Si2HCl5 (P21/c), at a pressure of 1.5 GPa by HSE06+D3(BJ) (remark: doubtful) -> electron band mass 1.93 m0
ZnSnSCl2 (Cmcm), -0.8% uniaxial deformation along [001] by HSE06 -> calculated minimum direct energy gap 3.361 eV
C7H5Cl2NO2 (P-1), in the C7H5Br2NO2 lattice by RS-DDH -> calculated VBM–CBM gap 5.2 eV
Ti4TaCu5 (P4/mmm) by PET-OMat-S (machine-learned potential) -> C44 73.40 GPa, isotropic Poisson ratio (VRH) 0.407